First-principles data

crystal	symmetry	case	method	remark	result
TeO3	P-42_1c, tetragonal	-	r²SCAN	-	median energy of optical excitations 5.880 eV
InAl5SbAs5	P3m1, trigonal	-	GGA-PBEsol	-	median energy of optical excitations 3.892 eV
LiHSe	Cc, monoclinic	-	GGA-PBEsol	-	median energy of optical excitations 6.693 eV
Ba2Bi2O7	C2/m, monoclinic	-	rMS-RPBEl	-	median energy of optical excitations 5.831 eV
InAl3BP5	R3m, rhombohedral	-	GGA-PBEsol	-	median energy of optical excitations 4.518 eV
cubic Mg2Ge	-	ε = +2% along [001], all other strain components zero	r²SCAN	-	median energy of optical excitations 3.176 eV; strain energy 3.115 meV atom⁻¹; σ (uniaxial, tension positive) 2.403 GPa
VCoNiSi3	R3m, rhombohedral	+2.25% uniaxial strain parallel to [1-100]	mBJ	-	median energy of optical excitations 2.291 eV
M'-LuTaO4	P2/c	-1.5% biaxial strain in the (010) plane	HSE	doubtful: the result may have an error that comes from the set-up or the analysis	median energy of optical excitations 10.77 eV
Fr2NaLiSe2	P-4m2, tetragonal	ε = +3% along [100], all other strain components zero	GGA-PBEsol	-	median energy of optical excitations 5.106 eV; strain energy 2.801 meV atom⁻¹; σ (uniaxial, tension positive) 0.963 GPa
SnPt2S4Se2	P3m1, trigonal	-	MS-PBEl	-	median energy of optical excitations 3.165 eV
ZnCd2HgS4	I-42m, tetragonal	-	r²SCAN	-	median energy of optical excitations 5.871 eV
As2O3	P6_3mc, hexagonal	pressurized to 12 GPa	GGA-PBEsol	-	median energy of optical excitations 5.067 eV
Ir8Te5S7	P1, triclinic	+2.4% (001) biaxial strain, out-of-plane dimension fixed	r²SCAN	-	median energy of optical excitations 2.086 eV; strain energy 22.89 meV atom⁻¹; ⟨σ∥⟩ (tension positive) 7.670 GPa
B4BiAsSb2	Amm2, orthorhombic	-	LAK	-	median energy of optical excitations 5.187 eV
H2Ca2O3	P-3m1, trigonal	-1.6% uniaxial strain parallel to [11-20]	rev-vdW-DF2	-	median energy of optical excitations 9.547 eV; strain energy 1.259 meV atom⁻¹; σ (uniaxial, tension positive) -1.860 GPa
SrCu2SiSe4	I222	-	GGA-PBEsol	-	median energy of optical excitations 4.190 eV